crystal	case	method	shortest bond from adsorbate W to surface Co [Å]	shortest bond from adsorbate Cl to surface Co [Å]	largest change in W-Cl bond length on adsorption [Å]
WCl5 on the bare cobalt (0001) surface	molecular adsorption, coverage 1.19 nm⁻²	r2SCAN+rVV10	2.44	2.32	0.295